Computed values

compound & space group & case & method & remark & ⁹¹Zr nuclear quadrupole coupling constant (NQCC) [MHz] & spin-up minus spin-down electron count in the atom's Voronoi cell [electrons] \\
\hline
monoclinic ZrO$_{2}$ & P2$_{1}$/c & Va$_{O}$-Mg$_{Zr}$ associate, charge +1, spin 1/2, on the O site with 3 Zr at a mean 2.09 Å, about C1 symmetry, nucleus: Zr with 7 O at 2.03 to 2.27 Å, 2.21 Å from the atom with the most spin & DD-PBE0 on HSE06 geometries & this charge is never the stable one & 21.7 & -0.010 \\